Calculated properties

PBEsol predicts that TiWAl (Fmm2) has a density of states within about 0.2 eV of the Fermi level of 0.809 states/eV per atom.
r²SCAN predicts that the (001) surface plane of rock-salt titanium monocarbide (12.9 Å thick layer) has a density of states within about 0.2 eV of the Fermi level of 0.119 states/eV per atom.
PBE predicts that the (111) surface plane of cubic Mn3Ge (Pm-3m, cubic) (6.2 Å thick layer) has a density of states within about 0.2 eV of the Fermi level of 1.255 states/eV per atom, a spin polarisation near the Fermi level of -16.39 % and a largest spin moment on one atom of 2.316 μB.
LDA predicts that tetragonal TiReFeCo (P4mm, tetragonal) has a density of states within about 0.2 eV of the Fermi level of 1.319 states/eV per atom, a mean Fermi velocity of 1.778 10⁵ m/s, a spin polarisation near the Fermi level of -27.28 % and a largest spin moment on one atom of 1.219 μB.
PBEsol+D3(BJ) gives the (110) surface plane of fluorite-type Al2Cu (Fm-3m, cubic) (8.1 Å thick layer) a density of states within about 0.2 eV of the Fermi level of 0.475 states/eV per atom.
LDA predicts that a 2D form of monoclinic VSnS4 (C2/m, monoclinic) (2 monolayers) has a density of states within about 0.2 eV of the Fermi level of 0.405 states/eV per atom, a spin polarisation near the Fermi level of 58.66 % and a largest spin moment on one atom of 0.842 μB.
RPBE gives orthorhombic PtNiGe (Pmmn, orthorhombic) a density of states within about 0.2 eV of the Fermi level of 0.502 states/eV per atom.
PBE predicts that the (11-20) surface plane of rhombohedral PdNi (R-3m, rhombohedral) (8.1 Å thick layer) has a density of states within about 0.2 eV of the Fermi level of 1.727 states/eV per atom, a spin polarisation near the Fermi level of -74.60 % and a largest spin moment on one atom of 0.973 μB.
r2SCAN+SOC predicts that a 2D form of tetragonal SnCuO2 (P4mm, tetragonal) (1-layer slab) (remark: doubtful) has a density of states within about 0.2 eV of the Fermi level of 0.238 states/eV per atom.
PBEsol gives L12 MnNi3 (Pm-3m) a density of states within about 0.2 eV of the Fermi level of 1.075 states/eV per atom, a mean Fermi velocity of 2.520 10⁵ m/s, a spin polarisation near the Fermi level of 6.88 % and a largest spin moment on one atom of 3.156 μB. Experimentally, MnNi3 (Pm-3m) has an ordered moment of 3.18 μB (powder, for Mn, ordered, W = 0.905, neutron diffraction).
PBEsol predicts that a (10-10) film of Sr (about 7 Å thick, with La for the outermost Sr) has a density of states within about 0.2 eV of the Fermi level of 2.639 states/eV per atom.
r²SCAN gives orthorhombic Si2CGe (Pmn2_1, orthorhombic) a density of states within about 0.2 eV of the Fermi level of 0.106 states/eV per atom.